First-principles data

monoclinic Mg5Zn3O8 [No. 10], neutral Mg monovacancy (V_Mg) (site 2 of 3), vs. pure elements, 32 atoms/cell | hybrid DFT (HSE06) (remark: doubtful: it includes the strain energy of another functional's geometry) | energy of formation 9.77 eV
NbMo15 [Pm-3m], neutral Nb-on-Mo antisite (site 4 of 4), 32-atom cell, Nb-rich | optB88-vdW (remark: doubtful: it includes the strain energy of another functional's geometry) | energy of formation -0.29 eV
tetragonal Hf2MnPd9 [No. 123], neutral Pd monovacancy (V_Pd) (site 2 of 4), vs. pure elements, 24 atoms/cell | DFT (PBEsol) | energy of formation 2.24 eV
tetragonal HfTi5Nb2N8 [No. 139], neutral Nb monovacancy (V_Nb), vs. pure elements, 32 atoms/cell | DFT (PBEsol) (remark: doubtful) | energy of formation 2.16 eV
LaAg6Al6 [C2/m], neutral Al-on-Ag antisite (site 1 of 3), 26-atom cell, from the pure elements | DFT (PBEsol) | energy of formation 0.05 eV
InMnTiS3 [Cmcm], neutral Mn-on-Ti antisite, 36-atom cell, from the pure elements | DFT (r2SCAN) (remark: not the ground state; doubtful) | energy of formation 1.90 eV
SnSiGe2 [P1], neutral Sn-on-Si antisite (site 4 of 4), 32-atom cell, from the pure elements | PET-OMat-S (machine-learned potential) | energy of formation 0.06 eV
TiAlNb2C4 [P-1], neutral C vacancy (next to 1 Al, 3 Nb and 2 Ti), 32-atom cell, from the pure elements | DFT-LDA (remark: doubtful: it includes the strain energy of another functional's geometry) | energy of formation 0.44 eV
WTi5C4Si2 [P3m1], neutral Ti vacancy (site 3 of 5), 48-atom cell, from the pure elements | GAM (remark: doubtful: it includes the strain energy of another functional's geometry) | energy of formation 6.02 eV
trigonal MnNiSe2O8 [No. 164], neutral antisite Mn on the Se sublattice (Mn_Se), vs. pure elements, 36 atoms/cell | DFT (PBEsol) (remark: not the ground state) | energy of formation -2.70 eV
monoclinic TaNb2C3 [No. 12], neutral Nb monovacancy (V_Nb) (site 1 of 3), vs. pure elements, 36 atoms/cell | r2SCAN+SOC | energy of formation 4.12 eV
tetragonal TaWMo6 [No. 123], neutral Mo monovacancy (V_Mo) (site 1 of 3), vs. pure elements, 32 atoms/cell | PET-MAD-S 1.6 (machine-learned potential) | energy of formation 3.58 eV
rhombohedral In5N3P2 [No. 160], neutral N monovacancy (V_N) (site 1 of 3), vs. pure elements, 30 atoms/cell | r2SCAN+SOC (remark: doubtful: it includes the strain energy of another functional's geometry) | energy of formation 1.47 eV
Nb7Mo [P4/mmm], neutral Nb vacancy (site 2 of 4), 32-atom cell, Nb-rich | PET-OMAD-S (machine-learned potential) | energy of formation 2.67 eV
rhombohedral Pd2CuIn4 [No. 166], neutral antisite Cu on the Pd sublattice (Cu_Pd), vs. pure elements, 28 atoms/cell | DFT (PBEsol) | energy of formation 0.97 eV
Pb7S3SeTe3 [Cm], neutral Te vacancy (site 1 of 3), 42-atom cell, from the pure elements | MACE-MPA-0 (machine-learned potential) | energy of formation 1.38 eV
cubic Y4Bi3 [No. 220], neutral Y self-interstitial (Y_i), 28-atom cell, Y-rich growth conditions | DFT (r2SCAN) | energy of formation 3.25 eV
MgGa2SnN4 [Pm], neutral Mg-on-Sn antisite, 32-atom cell, from the pure elements | DFT-LDA (remark: doubtful: it includes the strain energy of another functional's geometry) | energy of formation 1.16 eV
trigonal Sn3GeS3Se5 [No. 156], neutral Se monovacancy (V_Se) (site 3 of 5), vs. pure elements, 48 atoms/cell | DFT (r2SCAN) (remark: doubtful: it includes the strain energy of another functional's geometry) | energy of formation 1.48 eV
tetragonal GaAl3N4 [No. 121], neutral antisite Al on the Ga sublattice (Al_Ga), vs. pure elements, 40 atoms/cell | hybrid DFT (HSE06) (remark: doubtful: it includes the strain energy of another functional's geometry) | energy of formation -1.84 eV
tetragonal Sc2PdAu [No. 123], neutral antisite Au on the Sc sublattice (Au_Sc), vs. pure elements, 32 atoms/cell | PET-OMat-S (machine-learned potential) | energy of formation 0.39 eV
tetragonal Sr2CaLaIr [No. 123], neutral Sr monovacancy (V_Sr), vs. pure elements, 30 atoms/cell | PET-MAD-S 1.6 (machine-learned potential) | energy of formation 0.99 eV
In6GaAlN8 [Pm], neutral N vacancy (site 7 of 8), 32-atom cell, from the pure elements | PET-OMat-S (machine-learned potential) | energy of formation 2.35 eV
rhombohedral Mg5Al9 [No. 166], neutral Al monovacancy (V_Al) (site 3 of 3), 56-atom cell, Mg-rich growth conditions | DFT (r2SCAN) (remark: doubtful) | energy of formation 0.57 eV
SnGeSeTe [Pm], neutral Te-on-Sn antisite, 32-atom cell, from the pure elements | PET-OMat-S (machine-learned potential) | energy of formation 1.40 eV
Hg2SSe [P3m1], neutral S-on-Se antisite, 36-atom cell, from the pure elements | DFT (PBEsol) | energy of formation 0.02 eV
monoclinic MgZn7O8 [No. 8], neutral Zn monovacancy (V_Zn) (site 3 of 7), vs. pure elements, 32 atoms/cell | PET-OMat-S+D3(BJ) (machine-learned potential) | energy of formation 5.54 eV
Ge3Si5 [I-42m], neutral Si vacancy (next to 3 Ge and 1 Si), 64-atom cell, Ge-rich | SevenNet-0 (machine-learned potential) | energy of formation 1.60 eV
tetragonal TaNbRu5Co [No. 123], neutral Ru monovacancy (V_Ru) (next to 4 Nb and 8 Ru), vs. pure elements, 32 atoms/cell | mBEEF (remark: doubtful: it includes the strain energy of another functional's geometry) | energy of formation 2.48 eV
TiMo2Si2C5 [P3m1], neutral C vacancy (site 2 of 5), 40-atom cell, from the pure elements | hybrid DFT (HSE06) (remark: doubtful: it includes the strain energy of another functional's geometry) | energy of formation 0.73 eV
rhombohedral Sc6InN7 [No. 148], neutral H interstitial defect (H_i), vs. pure elements, 28 atoms/cell | hybrid DFT (HSE06) (remark: doubtful: it includes the strain energy of another functional's geometry) | energy of formation 1.66 eV
monoclinic Cd3Hg4ZnS8 [No. 6], neutral S monovacancy (V_S) (site 4 of 8), vs. pure elements, 32 atoms/cell | PET-OMAD-S (machine-learned potential) | energy of formation 1.60 eV